Calculated properties

When the N_O defect in a-In-Ga-O (In/Ga = 1/2) is calculated with DD-PBE0 (remark: a learned potential made the glass; not checked against measurements, and a related check on crystals missed), the σ(ΔE_rxn) over sites for filling V_O from ½N2 (q = 0 → -1, EF = EC) is 0.72 eV and the σ(ΔE_rxn) over sites for filling V_O from ½N2 (q = +2 → -1, EF = EC) is 0.90 eV.

We ran HSE06 (relaxed in HSE06) on a-InGaZnO (In:Ga:Zn = 1:1:4) with one O atom replaced by F (remark: a learned potential made the glass; not checked against measurements; the sites that gave a value needn't be typical) and found that its σ(ΔE_rxn) over sites for filling V_O from ½F2 (q = 0 → +1, EF = EC) is 0.30 eV and its σ(ΔE_rxn) over sites for filling V_O from ½F2 (q = +2 → +1, EF = EC) is 0.17 eV.

We ran HSE06 (relaxed in HSE06) on F on O's site in amorphous In2O3 (remark: a learned potential made the glass; not checked against measurements; the sites that gave a value needn't be typical) and found that its σ(ΔE_rxn) over sites for filling V_O from ½F2 (q = +2 → +1, EF = EC) is 0.49 eV.

We ran HISS on a-InGaZnO (In:Ga:Zn = 3:2:1) with one O atom replaced by Cl (remark: a learned potential made the glass; not checked against measurements) and found that its σ(ΔE_rxn) over sites for filling V_O from ½Cl2 (q = 0 → +1, EF = EC) is 0.75 eV and its σ(ΔE_rxn) over sites for filling V_O from ½Cl2 (q = +2 → +1, EF = EC) is 0.60 eV.

When a-InGaZnO (In:Ga:Zn = 5:1:6) with one O atom replaced by N is calculated with HSE (remark: a learned potential made the glass; not checked against measurements, and a related check on crystals missed), the σ(ΔE_rxn) over sites for filling V_O from ½N2 (q = 0 → -1, EF = EC) is 0.35 eV and the σ(ΔE_rxn) over sites for filling V_O from ½N2 (q = +2 → -1, EF = EC) is 0.59 eV.

We ran DD-PBE0 on F on O's site in amorphous InGaZnO4 of low density (5.24 g/cm³) (remark: a learned potential made the glass; not checked against measurements) and found that its σ(ΔE_rxn) over sites for filling V_O from ½F2 (q = 0 → +1, EF = EC) is 0.44 eV and its σ(ΔE_rxn) over sites for filling V_O from ½F2 (q = +2 → +1, EF = EC) is 0.58 eV.

We ran HSE06 (relaxed in HSE06) on N on O's site in amorphous In-Ga oxide (In:Ga = 2:1) (remark: a learned potential made the glass; not checked against measurements, and a related check on crystals missed; the sites that gave a value needn't be typical) and found that its σ(ΔE_rxn) over sites for filling V_O from ½N2 (q = 0 → -1, EF = EC) is 0.65 eV and its σ(ΔE_rxn) over sites for filling V_O from ½N2 (q = +2 → -1, EF = EC) is 0.70 eV.

We ran r²SCAN on the N_O defect in a-In-Zn-O (In/Zn = 2/1) (remark: a learned potential made the glass; not checked against measurements, and a related check on crystals missed) and found that its σ(ΔE_rxn) over sites for filling V_O from ½N2 (q = +2 → -1, EF = EC) is 0.91 eV.